Simulation summary

With Boltzmann equation in PET-MAD, on a structure that the potential relaxed and DFT didn't, we obtain for PtSe [P4<sub>2</sub>/mmc] (temperature: 300) a mean LTC at 300 K (phonon Boltzmann equation, machine-learned force field) of 38.93 W/(m·K), a κ<sub>L</sub> along the highest-κ<sub>L</sub> direction (BTE, MLIP, 300 K) of 41.53 W/(m·K), a MLIP-BTE phonon thermal conductivity at 300 K, minimised over all directions of 33.74 W/(m·K), a κ<sub>ph</sub> anisotropy ratio (max/min, 300 K, MLFF + BTE) of 1.23, an isotropic average of κ<sub>l</sub> at 300 K in the absence of isotopic disorder (MLFF-based Boltzmann transport calculation) of 40.10 W/(m·K) and a mean ratio of phonon linewidth to phonon frequency at 300 K from the Boltzmann equation with MLIP force constants of 0.3 %.

With Boltzmann equation in PET-MAD, on a structure that the potential relaxed and DFT didn't, we obtain for ZnGa<sub>2</sub>HfN<sub>4</sub> [I-42m] (temperature: 300) a mean LTC at 300 K (phonon Boltzmann equation, machine-learned force field) of 51.11 W/(m·K), a κ<sub>L</sub> along the highest-κ<sub>L</sub> direction (BTE, MLIP, 300 K) of 52.42 W/(m·K), a MLIP-BTE phonon thermal conductivity at 300 K, minimised over all directions of 48.48 W/(m·K), a κ<sub>ph</sub> anisotropy ratio (max/min, 300 K, MLFF + BTE) of 1.08, an isotropic average of κ<sub>l</sub> at 300 K in the absence of isotopic disorder (MLFF-based Boltzmann transport calculation) of 56.37 W/(m·K) and a mean ratio of phonon linewidth to phonon frequency at 300 K from the Boltzmann equation with MLIP force constants of 0.3 %.

As measured, MgCO3 (R-3c) has a thermal conductivity of 5.84 W/(m K) (magnesite, 293 K). With Boltzmann equation in PET-MAD (on a structure that the potential relaxed and DFT didn't), we obtain for magnesite (MgCO<sub>3</sub>) (temperature: 300) a mean LTC at 300 K (phonon Boltzmann equation, machine-learned force field) of 17.40 W/(m·K), a κ<sub>L</sub> along the highest-κ<sub>L</sub> direction (BTE, MLIP, 300 K) of 18.10 W/(m·K), a MLIP-BTE phonon thermal conductivity at 300 K, minimised over all directions of 17 W/(m·K), a κ<sub>ph</sub> anisotropy ratio (max/min, 300 K, MLFF + BTE) of 1.06, an isotropic average of κ<sub>l</sub> at 300 K in the absence of isotopic disorder (MLFF-based Boltzmann transport calculation) of 17.80 W/(m·K) and a mean ratio of phonon linewidth to phonon frequency at 300 K from the Boltzmann equation with MLIP force constants of 1.0 %.

With Boltzmann equation in PET-MAD, on a structure that the potential relaxed and DFT didn't, we obtain for Cs<sub>3</sub>K<sub>2</sub>ThP<sub>3</sub> [C2/m] (temperature: 300) a mean LTC at 300 K (phonon Boltzmann equation, machine-learned force field) of 0.38 W/(m·K), a κ<sub>L</sub> along the highest-κ<sub>L</sub> direction (BTE, MLIP, 300 K) of 0.46 W/(m·K), a MLIP-BTE phonon thermal conductivity at 300 K, minimised over all directions of 0.32 W/(m·K), a κ<sub>ph</sub> anisotropy ratio (max/min, 300 K, MLFF + BTE) of 1.43, an isotropic average of κ<sub>l</sub> at 300 K in the absence of isotopic disorder (MLFF-based Boltzmann transport calculation) of 0.38 W/(m·K) and a mean ratio of phonon linewidth to phonon frequency at 300 K from the Boltzmann equation with MLIP force constants of 4.7 %.

Calculations on PbGa<sub>2</sub>O<sub>4</sub> [Ama2] (temperature: 300) with Boltzmann equation in PET-MAD, on a structure that the potential relaxed and DFT didn't yield a mean LTC at 300 K (phonon Boltzmann equation, machine-learned force field) of 1.36 W/(m·K), a κ<sub>L</sub> along the highest-κ<sub>L</sub> direction (BTE, MLIP, 300 K) of 1.62 W/(m·K), a MLIP-BTE phonon thermal conductivity at 300 K, minimised over all directions of 1.22 W/(m·K), a κ<sub>ph</sub> anisotropy ratio (max/min, 300 K, MLFF + BTE) of 1.32, an isotropic average of κ<sub>l</sub> at 300 K in the absence of isotopic disorder (MLFF-based Boltzmann transport calculation) of 1.37 W/(m·K) and a mean ratio of phonon linewidth to phonon frequency at 300 K from the Boltzmann equation with MLIP force constants of 4.7 %.

With Boltzmann equation in PET-MAD, on a structure that the potential relaxed and DFT didn't, we obtain for LaYF<sub>6</sub> [P-6] (temperature: 300) a mean LTC at 300 K (phonon Boltzmann equation, machine-learned force field) of 4.38 W/(m·K), a κ<sub>L</sub> along the highest-κ<sub>L</sub> direction (BTE, MLIP, 300 K) of 5.85 W/(m·K), a MLIP-BTE phonon thermal conductivity at 300 K, minimised over all directions of 3.64 W/(m·K), a κ<sub>ph</sub> anisotropy ratio (max/min, 300 K, MLFF + BTE) of 1.61, an isotropic average of κ<sub>l</sub> at 300 K in the absence of isotopic disorder (MLFF-based Boltzmann transport calculation) of 4.38 W/(m·K) and a mean ratio of phonon linewidth to phonon frequency at 300 K from the Boltzmann equation with MLIP force constants of 3.1 %.

With Boltzmann equation in PET-MAD, on a structure that the potential relaxed and DFT didn't, we obtain for ScAlCO [R-3m] (temperature: 300) a mean LTC at 300 K (phonon Boltzmann equation, machine-learned force field) of 26.91 W/(m·K), a κ<sub>L</sub> along the highest-κ<sub>L</sub> direction (BTE, MLIP, 300 K) of 32.71 W/(m·K), a MLIP-BTE phonon thermal conductivity at 300 K, minimised over all directions of 15.3 W/(m·K), a κ<sub>ph</sub> anisotropy ratio (max/min, 300 K, MLFF + BTE) of 2.14, an isotropic average of κ<sub>l</sub> at 300 K in the absence of isotopic disorder (MLFF-based Boltzmann transport calculation) of 26.95 W/(m·K) and a mean ratio of phonon linewidth to phonon frequency at 300 K from the Boltzmann equation with MLIP force constants of 0.8 %.

Calculations on RbZnAlP<sub>2</sub> [P3m1] (temperature: 300) with Boltzmann equation in PET-MAD, on a structure that the potential relaxed and DFT didn't yield a mean LTC at 300 K (phonon Boltzmann equation, machine-learned force field) of 5.50 W/(m·K), a κ<sub>L</sub> along the highest-κ<sub>L</sub> direction (BTE, MLIP, 300 K) of 7.13 W/(m·K), a MLIP-BTE phonon thermal conductivity at 300 K, minimised over all directions of 2.23 W/(m·K), a κ<sub>ph</sub> anisotropy ratio (max/min, 300 K, MLFF + BTE) of 3.20, an isotropic average of κ<sub>l</sub> at 300 K in the absence of isotopic disorder (MLFF-based Boltzmann transport calculation) of 5.58 W/(m·K) and a mean ratio of phonon linewidth to phonon frequency at 300 K from the Boltzmann equation with MLIP force constants of 1.6 %.